First-principles data

Crystal  Space group  System  Theory  Remark  Result
orthorhombic BiSbSe3  Pnma  Ni on Sb's site  r2SCAN+rVV10 with HSE06 band edges  -  transition level above valence band (+1/0) 0.23 eV; transition level below conduction band (+1/0) 1.10 eV; transition level above valence band (0/-1) 0.31 eV; transition level below conduction band (0/-1) 1.03 eV
CaSn(BO3)2(01-12)  R-3  half a plane of O termination above B, O, half a plane of O and CaSn, from the bulk band edges  DFT (r2SCAN)  -  ionization potential 8.05 eV
tetradymite-type Bi2Te2Se  -  vacant Bi site  r2SCAN+rVV10 with HSE06 band edges  -  transition level above valence band (+1/-3) 0.34 eV; transition level below conduction band (+1/-3) 0.37 eV
CaCuN  P42/mmc  O replacing N  r2SCAN with HSE06 band edges  further charges may be stable  transition level above valence band (+1/0) 1.37 eV; transition level below conduction band (+1/0) 0.01 eV
Li4TaNb3O12  R3  vacant Ta site, in the growth limit that most favours this defect  r2SCAN with HSE06 band edges  -  formation energy with Fermi level at valence band top (charge 0) 6.08 eV; formation energy with Fermi level at valence band top (charge -1) 8.62 eV; formation energy with Fermi level at valence band top (charge -2) 11.32 eV; formation energy with Fermi level at valence band top (charge -3) 14.29 eV; formation energy with Fermi level at valence band top (charge -4) 16.31 eV; formation energy with Fermi level at valence band top (charge -5) 18.24 eV
AgCuIn2S4(102)  I-4  S termination above AgCuIn2S3, from the bulk band edges  DFT (r2SCAN)  -  electron affinity 4.99 eV
La2Au5Al8Si2(001)  Cmmm  Au3Al4Si2 termination above La2Au2Al4  DFT (r2SCAN)  -  work function 4.85 eV
NiIr  C2/m  (100) surface, ending in NiIr over NiIr  DFT (r2SCAN)  -  surface energy 2.54 J/m²
hexagonal La2O3  -  N replacing O neighboring N replacing O  DFT (r2SCAN)  the host may rearrange around N_O–N_O(+8); N_O–N_O(+8) may not be converged; N_O–N_O(+4) may not be converged; a level of N_O–N_O may be missing  transition level above valence band (+8/+4) -0.43 eV
CaGe3S4  Pm  -  r2SCAN+rVV10  -  energy above hull 72 meV/atom; cohesive energy 4.12 eV/atom; density 3.88 g/cm³
Zr2N2Se  P63/mmc  C replacing N  hybrid DFT (HSE06)  -  transition level above valence band (+3/+2) 0.10 eV; transition level below conduction band (+3/+2) 1.06 eV
Li2Ca  Fd-3m  (100) surface, ending in half a plane of Li over Ca  DFT (r2SCAN)  -  tensile surface stress averaged over directions 0.2 N/m
K2AuP  Cmcm  Sr on K's site  hybrid DFT (HSE06)  -  transition level above valence band (+1/0) 1.46 eV; transition level below conduction band (+1/0) 0.04 eV
Ge3O4  P42/mbc  C replacing O, Wyck. 8h, x/a = 0.1, y/b = 0.62, z/c = 0  r2SCAN with HSE06 band edges  further charges may be stable  unpaired electrons (charge 0) 0.00; unpaired electrons (charge -1) 1; unpaired electrons (charge -2) 0.00
α-CuInSe2  -  F replacing Se, in the growth limit that most favours this defect  r2SCAN with HSE06 band edges  further charges may be stable  formation energy with Fermi level at valence band top (charge +1) 0.64 eV; formation energy with Fermi level at valence band top (charge 0) 1.39 eV; formation energy with Fermi level at valence band top (charge -1) 2.51 eV
delafossite AgAlO2  R-3m  C replacing O  r2SCAN with HSE06 band edges  -  emission width at 300 K (electron capture at charge +1) 0.33 eV
BaAu2O4(001)  I41/a  half a plane of O termination above 2 Au, from the bulk band edges  DFT (r2SCAN)  -  electron affinity 4.84 eV
ScNbO4  Pnc2  N replacing O, 4c site (0.34, 0.74, 0.57)  r2SCAN with HSE06 band edges  further charges may be stable  emission width at 300 K (electron capture at charge 0) 0.66 eV
Ga7AlO12  P-1  (001) surface, ending in O over 2 Ga, O and 2 O, from the bulk band edges  DFT (r2SCAN)  -  electron affinity 4.15 eV
AgAlSeS(101)  I212121  Se termination above Al, from the bulk band edges  hybrid DFT (HSE06)  -  ionization potential 6.64 eV
ordered Mg0.5Zn0.5Se  P-4m2  Zn-on-Se antisite defect, in the growth limit that most favours this defect  r2SCAN+rVV10 with HSE06 band edges  further charges may be stable  formation energy with Fermi level at valence band top (charge -2) 9.35 eV
c-HfO2(331)  -  O termination above Hf, from the bulk band edges  DFT (r2SCAN)  -  ionization potential 6.13 eV
SrSi7N10(010)  Pc  N termination above Sr, 2 Si and 2 N, from the bulk band edges  DFT (r2SCAN)  -  ionization potential 5.35 eV
ScInO3  R-3  Mg replacing In, in the growth limit that most favours this defect  r2SCAN with HSE06 band edges  further charges may be stable  formation energy with Fermi level at valence band top (charge +1) 2.73 eV; formation energy with Fermi level at valence band top (charge 0) 1.76 eV; formation energy with Fermi level at valence band top (charge -1) 2.80 eV